Computed values

According to LAK, NiSc3C4 (space group Immm) has a density of states within about 0.2 eV of the Fermi level of 0.197 states/eV per atom.

At the PBEsol level, GeSiCSn (space group P3m1) shows a density of states within about 0.2 eV of the Fermi level of 0.225 states/eV per atom.

At the PBEsol level, SnInAg6 (space group P4/mmm) shows a density of states within about 0.2 eV of the Fermi level of 0.308 states/eV per atom.

At the r2SCAN level, BiAu2 (space group P6_3/mmc) shows a density of states within about 0.2 eV of the Fermi level of 0.334 states/eV per atom.

According to LDA, NbSi (space group Cmmm) has a density of states within about 0.2 eV of the Fermi level of 0.513 states/eV per atom and a mean Fermi velocity of 7.269 10⁵ m/s.

According to rev-vdW-DF2, W2NbCN2 (space group Cm) ((001)-plane biaxial strain: +1.5%) has a density of states within about 0.2 eV of the Fermi level of 0.310 states/eV per atom, an energy relative to the unstrained cell of 10.29 meV/atom and a mean in-plane stress, positive in tension of 10.21 GPa.

At the rSCAN level, Sn2HgSeTe2 (space group P-3m1) shows a density of states within about 0.2 eV of the Fermi level of 0.279 states/eV per atom.

According to PBEsol, ZnCuO2 (space group P3m1) has a density of states within about 0.2 eV of the Fermi level of 0.627 states/eV per atom and a mean Fermi velocity of 2.249 10⁵ m/s.

According to PBE, ZrSi4Ge5 (space group I-4m2) has a density of states within about 0.2 eV of the Fermi level of 0.263 states/eV per atom.

According to PBEsol, NiCoPAs (space group Pmm2) (at 16 GPa) has a density of states within about 0.2 eV of the Fermi level of 0.535 states/eV per atom.

At the SCAN level, PtNi3SiGe3 (space group Pm) shows a density of states within about 0.2 eV of the Fermi level of 0.286 states/eV per atom.

At the LDA level, Ga4N3As (space group P3m1) ([1-100] axis strained uniaxially by +1.5%) shows a density of states within about 0.2 eV of the Fermi level of 0.121 states/eV per atom, an energy relative to the unstrained cell of 1.281 meV/atom and a uniaxial stress, positive in tension of 2.143 GPa.

According to rSCAN, Pd6FeMn (space group P4/mmm) has a density of states within about 0.2 eV of the Fermi level of 0.629 states/eV per atom, a spin polarisation near the Fermi level of -35.38 % and a largest spin moment on one atom of 4.058 μB.

At the LDA level, AgCuSn (space group I4/mmm) (+2.4% uniaxial strain along [110], other dimensions held) shows a density of states within about 0.2 eV of the Fermi level of 0.325 states/eV per atom.

At the PBE level, a two-dimensional (2D) nanosheet of SnZrSe4 (εyy = +2.4%, other strain components zero, y in-plane and ⊥ shortest lattice vector) shows a density of states within about 0.2 eV of the Fermi level of 0.207 states/eV per atom, an energy relative to the unstrained cell of 3.326 meV/atom and a uniaxial stress, positive in tension of 1.047 N/m.

At the rSCAN level, GaP (gallium phosphide) (space group P6_3/mmc) (at 3 GPa) shows a density of states within about 0.2 eV of the Fermi level of 0.068 states/eV per atom.